Sn4NiCo2 in R-3m, No. 166, using the Co2AgSn4 cell parameters
functional: DFT (PBEsol)
density of states within about 0.2 eV of the Fermi level: 0.707 states/eV per atom

ZrTiPt in I4mm
functional: HISS+SOC
density of states within about 0.2 eV of the Fermi level: 0.427 states/eV per atom
mean Fermi velocity: 6.344 10⁵ m/s

RhNiF6 in R-3, No. 148
functional: DFT (PBEsol)
density of states within about 0.2 eV of the Fermi level: 0.768 states/eV per atom
spin polarisation near the Fermi level: -59.32 %
largest spin moment on one atom: 1.744 μB

W3Ti in P4/nmm, No. 129
functional: DFT-LDA
density of states within about 0.2 eV of the Fermi level: 0.973 states/eV per atom